compound & case & functional & remark & avg. effective CN of Ba & average length of the bonds formed by barium [Å] & mean Ba Bader charge [e] & smallest separation between barium and a vacant oxygen site [Å] & average change in host bond vectors far from the dopant sites [Å] \\
\hline
a free-standing (101) film of 6 cation layers cut from tetragonal (P42/nmc) HfO2 & indexed on a 3.6 × 3.6 × 5.2 Å cell, bare, doped with 1 Ba for Hf and 1 O vacancy per 45 Å² cell, dopants in the outermost cation layer & r2SCAN+rVV10 & not checked against measurements; the doped film is only metastable & 6.6 & 2.617 & 1.59 & 4.14 & 0.01 \\